DFT results

* V₂NiNa₂F₁₄ (space group No. 12): PBE+U formation energy per atom -2.67 eV/atom
* Ta₂O₅ (tantala) (space group No. 139): PBE formation energy per atom -2.74 eV/atom; vs lab value: Ta2O5 (phase not stated): formation enthalpy -2090 kJ/mol (298 K)
* Pd₄C (space group No. 221): PBE formation energy per atom 0.23 eV/atom
* Co₂RhIr (space group No. 10): PBEsol formation energy per atom 0.27 eV/atom
* Ag2In (space group P63/mmc): PBE formation energy per atom 0.00 eV/atom
* In2GaAlN4 (space group P3m1), P3m1 order with 10% unlike pairs: PBE (remark: doubtful: it includes the strain energy of another functional's geometry) formation energy per atom -0.28 eV/atom
* ordered Na₀.₅Li₀.₅Zr₂O₄ (space group No. 216): AM05 (remark: doubtful: it includes the strain energy of another functional's geometry) formation energy per atom -3.03 eV/atom
* Sn₂Ag₃Au₃ (space group No. 25): PBEsol+D3(BJ) (remark: doubtful: it includes the strain energy of another functional's geometry) formation energy per atom 0.02 eV/atom